Computed values

MS0 predicts that rock-salt CaO (space group Fm-3m) (-2% biaxial strain in the (111) plane) has an energy relative to the unstrained structure of 9.596 meV atom⁻¹ and a half-trace of the in-plane stress tensor (compression negative) of -5.409 GPa.
PET-OMat-S (machine-learned potential) gives Ta₅Rh (space group #123) ((001) in-plane biaxial strain of -1%) an energy relative to the unstrained structure of 2.698 meV atom⁻¹ and a half-trace of the in-plane stress tensor (compression negative) of -2.469 GPa.
DFT-r2SCAN predicts that InAl3P2Sb2 (space group Cm) (-2% biaxial strain in the (001) plane) has an energy relative to the unstrained structure of 7.841 meV atom⁻¹ and a half-trace of the in-plane stress tensor (compression negative) of -2.476 GPa.
DFT-r2SCAN predicts that MgCd2S2Te (space group P3m1) (+4.5% biaxial strain in the (0001) plane) has an energy relative to the unstrained structure of 29.27 meV atom⁻¹ and a half-trace of the in-plane stress tensor (compression negative) of 3.603 GPa.
HSE06+D3(BJ) gives 1T-titanium(IV) sulfide (+3.38% shear, axes [11-20] and [1-100]) an energy relative to the unstrained structure of 4.573 meV atom⁻¹ and a σ_shear of 2.408 GPa.
rVV10 predicts that In₂Ga₂S₃Se (space group #160) (+2% biaxial (0001) strain at constant perpendicular cell length) has an energy relative to the unstrained structure of 6.228 meV atom⁻¹ and a half-trace of the in-plane stress tensor (compression negative) of 1.850 GPa.
DFT-HSE06 gives MgMnNi₄Au₂N₂ (space group #139) ((100) in-plane biaxial strain of -2%) (remark: not the ground state; doubtful) an energy relative to the unstrained structure of 8.933 meV atom⁻¹ and a half-trace of the in-plane stress tensor (compression negative) of -6.004 GPa.
PET-OMAD-S+D3(BJ) (machine-learned potential) gives BaSr₂CaTe₄ (space group #10) (+1% biaxial (100) strain at constant perpendicular cell length) an energy relative to the unstrained structure of 1.806 meV atom⁻¹ and a half-trace of the in-plane stress tensor (compression negative) of 0.800 GPa.
HISS predicts that D022 VPd₃ (+2% biaxial (001) strain at constant perpendicular cell length) (remark: doubtful) has an energy relative to the unstrained structure of 12.20 meV atom⁻¹ and a half-trace of the in-plane stress tensor (compression negative) of 6.153 GPa.
DFT-r2SCAN gives NbRh3 (space group Pm-3m) (-1% biaxial strain in the (111) plane) (remark: doubtful) an energy relative to the unstrained structure of 5.570 meV atom⁻¹.
DFT-PBEsol predicts that TlSe-type InGaTe₂ (space group #140) ((110) in-plane biaxial strain of -2%) has an energy relative to the unstrained structure of 5.197 meV atom⁻¹ and a half-trace of the in-plane stress tensor (compression negative) of -1.520 GPa.
DFT-PBEsol predicts that SrZn₂F₆ (space group #12) (+2.4% biaxial (001) strain at constant perpendicular cell length) has an energy relative to the unstrained structure of 7.205 meV atom⁻¹ and a half-trace of the in-plane stress tensor (compression negative) of 3.137 GPa.
DFT-PBEsol gives Y₂SiMoO₈ (space group #82) ((001) in-plane biaxial strain of +1.2%) an energy relative to the unstrained structure of 3.308 meV atom⁻¹ and a half-trace of the in-plane stress tensor (compression negative) of 3.803 GPa.
SevenNet-0 (machine-learned potential) gives NbAsS (space group #71) (-1.5% uniaxial deformation along [001]) an energy relative to the unstrained structure of 1.097 meV atom⁻¹ and an applied uniaxial stress (σ > 0 for tension) of -1.334 GPa.
PET-MAD-S 1.6 (machine-learned potential) gives zinc hexafluorotitanate (space group #225) ((001) in-plane biaxial strain of -3%) an energy relative to the unstrained structure of 21.29 meV atom⁻¹ and a half-trace of the in-plane stress tensor (compression negative) of -8.553 GPa.
DFT-PBEsol predicts that cubic CdO2 (space group Pa-3) (-2.4% biaxial strain in the (110) plane) has an energy relative to the unstrained structure of 7.067 meV atom⁻¹ and a half-trace of the in-plane stress tensor (compression negative) of -3.785 GPa.
DFT-r2SCAN gives Rb₄HCl₂Br (space group #10) (+0.5% uniaxial deformation along [100]) an energy relative to the unstrained structure of 0.044 meV atom⁻¹ and an applied uniaxial stress (σ > 0 for tension) of 0.077 GPa.
PET-OMat-S (machine-learned potential) gives Cu₆SnWSe₄S₄ (space group #44) ((010) in-plane biaxial strain of +0.8%) an energy relative to the unstrained structure of 0.756 meV atom⁻¹ and a half-trace of the in-plane stress tensor (compression negative) of 0.692 GPa.
rVV10 predicts that alpha-magnesium dichloride (+3.6% shear, axes [1-100] and [11-20]) has an energy relative to the unstrained structure of 2.380 meV atom⁻¹ and a σ_shear of 0.949 GPa.
SevenNet-l3i5+D3(BJ) (machine-learned potential) predicts that CdZn2Te3 (space group Cc) (+1.5% biaxial strain in the (001) plane, other dimensions held) has an energy relative to the unstrained structure of 4.483 meV atom⁻¹ and a half-trace of the in-plane stress tensor (compression negative) of 1.529 GPa.
DFT-HSE06 gives cesium hexabromotungstate(V) (space group #166) ((0001) in-plane biaxial strain of +3%) an energy relative to the unstrained structure of 1.684 meV atom⁻¹ and a half-trace of the in-plane stress tensor (compression negative) of 0.181 GPa.
DFT-r2SCAN predicts that half-Heusler ZrNiGe (space group F-43m) (+1.5% biaxial strain in the (001) plane) has an energy relative to the unstrained structure of 6.579 meV atom⁻¹ and a half-trace of the in-plane stress tensor (compression negative) of 4.202 GPa.
PBEsol+D3(BJ) predicts that Ba2InO3Br (space group P4/nmm) (+1% biaxial strain in the (001) plane) has an energy relative to the unstrained structure of 1.991 meV atom⁻¹ and a half-trace of the in-plane stress tensor (compression negative) of 1.607 GPa.
SevenNet-l3i5 (machine-learned potential) predicts that InGa₂N₂As (space group #156) ((10-10) in-plane biaxial strain of +3.6%) has an energy relative to the unstrained structure of 19.00 meV atom⁻¹ and a half-trace of the in-plane stress tensor (compression negative) of 4.843 GPa.
GFN1-xTB (tight binding) predicts that In₂AlP₂As (space group #119) ((001) in-plane biaxial strain of +1.6%) has an energy relative to the unstrained structure of 2.636 meV atom⁻¹ and a half-trace of the in-plane stress tensor (compression negative) of 1.054 GPa.
WC predicts that GaAlSb2 (space group P3m1) (+2% uniaxial strain along [0001]) has an energy relative to the unstrained structure of 3.564 meV atom⁻¹ and an applied uniaxial stress (σ > 0 for tension) of 1.971 GPa.
PET-OMat-S (machine-learned potential) predicts that CrIr₃ (space group #221) ((110) in-plane biaxial strain of -0.75%) has an energy relative to the unstrained structure of 3.421 meV atom⁻¹ and a half-trace of the in-plane stress tensor (compression negative) of -5.317 GPa.
PET-OMat-S (machine-learned potential) predicts that A15 niobium-germanium (+1.5% uniaxial deformation along [001]) has an energy relative to the unstrained structure of 2.240 meV atom⁻¹ and an applied uniaxial stress (σ > 0 for tension) of 2.611 GPa.
PET-MAD-S 1.6 (machine-learned potential) gives Al₆P₃AsSb₂ (space group #156) (+0.5% uniaxial deformation along [0001]) an energy relative to the unstrained structure of 0.231 meV atom⁻¹ and an applied uniaxial stress (σ > 0 for tension) of 0.641 GPa.
rev-vdW-DF2 predicts that Sn₃Ge₈Pb (space group #156) ((11-20) in-plane biaxial strain of -2.25%) has an energy relative to the unstrained structure of 7.420 meV atom⁻¹ and a half-trace of the in-plane stress tensor (compression negative) of -2.111 GPa.
PET-MAD-S 1.6 (machine-learned potential) predicts that B3 magnesium selenide ((110) in-plane biaxial strain of -1.5%) has an energy relative to the unstrained structure of 3.174 meV atom⁻¹ and a half-trace of the in-plane stress tensor (compression negative) of -1.227 GPa.
Tersoff (force field) gives Si₇C (space group #38) (+1.12% shear, axes [100] and [001]) an energy relative to the unstrained structure of 0.507 meV atom⁻¹ and a σ_shear of 0.854 GPa.